{"compound": "B2 ScPt", "space_group": "Pm-3m", "system": "(211) surface", "method": "DFT (PBEsol)", "γ_surf [J/m^2]": 1.5}